ZnGa₂SnN₄ (space group Pmn2₁, No. 31), Va_N by a hydrogen-like model (on r²SCAN's band mass) (remark: a hydrogen-like estimate) => donor level below the CBM (HSE06) 0.02 eV
Gd₂Si₂O₇ (gadolinium pyrosilicate) (space group P4₁2₁2, No. 92) by DFT (r2SCAN) (remark: the magnetic order is undecided) => maximum local magnetic moment 6.84 μB, magnetization 0.00 T, energetic preference for ferromagnetism over the lowest-lying alternative ordering -2 meV per magnetic atom
Ti₃NbO₆ (space group R3, No. 146) by DFT (r2SCAN) => heat of formation -2.96 eV per atom
Na3ScF6 (space group P21/c) by hybrid DFT (HSE06) => theoretical energy band gap 9.42 eV
Sr₂PdO₃ (space group Immm, No. 71), elements: metals by DFT (r2SCAN) => lowest antisite pair formation energy 4.55 eV
BaFe(SO₄)₂ (space group P1̄, No. 2) by r²SCAN+U (remark: the magnetic order is undecided) => net magnetic moment μ 0.00 μB per atom
Zr2VW2ReO16 (space group Pm) by r²SCAN+rVV10 => heat of formation -2.57 eV per atom
PrAcAl₂O₆ (space group R32, No. 155) by hybrid DFT (HSE06) (remark: 4f levels left out) => theoretical energy band gap 5.21 eV
Ba3MgCdSb2Te2 (space group R3m) by r²SCAN+rVV10 => bulk modulus 37 GPa
Pd₈AuAl (1 2 1) (space group P4/m, No. 83) by DFT (r2SCAN) (remark: on (121), nearest to Al and Pd) => dissociative adsorption barrier of gas-phase H₂O (r2SCAN) 0.01 eV, energy barrier for H₂O dissociation from the molecularly adsorbed state (r²SCAN) 0.52 eV, H₂O dissociation TS energy (r2SCAN) 0.01 eV, r2SCAN final-state (FS) energy of H₂O split into neighbouring adsorbates -0.84 eV
Li₃SbTe₄ (space group I4̄2m, No. 121) by r²SCAN+rVV10 => heat of formation -0.60 eV per atom
Mg₂RhAgSb₂ (space group I4̄2d, No. 122) by RPBE => E_ads(H) from RPBE -0.17 eV